{"compound": "NiAs-type NiTe", "method": "r²SCAN", "DOS within ~0.4 eV of EF [states/eV per atom]": 0.585}
{"compound": "Al1 Cu1", "space_group": "R-3m", "method": "GGA-PBEsol", "ΔHf [eV atom⁻¹]": -0.12, "measured": "Al1 Cu1 (C2/m): formation enthalpy -9.8 kcal/mol (298 K)"}
{"compound": "InGa4P5", "space_group": "I-4", "method": "GW (G0W0 from PBE)", "computed band gap Eg [eV]": 2.06}
{"compound": "S2 Sn1", "space_group": "I-42d", "system": "(1 1 0) surface plane, film thickness 13.6 Å", "method": "PW91", "remark": "doubtful: it includes the strain energy of another functional's geometry", "surface formation energy [J m-2]": 0.50}
{"compound": "ThCr2Si2-type LaNi2As2", "system": "(1 0 1) surface plane, film thickness 7.6 Å", "method": "r²SCAN", "workfunction [eV]": 4.54}
{"compound": "beta-Si3N4", "space_group": "P63/m", "system": "neutral N interstitial, 28-atom cell, N-rich", "method": "PET-OMat-S+D3(BJ) (machine-learned potential)", "ΔEf [eV]": 4.93}
{"compound": "Cs2KRbS6", "space_group": "Cm", "system": "(010) surface, 7.6 Å film", "method": "GGA-PBEsol", "electron affinity χ [eV]": 2.71}
{"compound": "Al3 As1 P1 Sb1", "space_group": "P3m1", "system": "(11-20) surface plane, film thickness 6.2 Å", "method": "HSE06+D3(BJ)", "computed smallest direct gap [eV]": 0.747}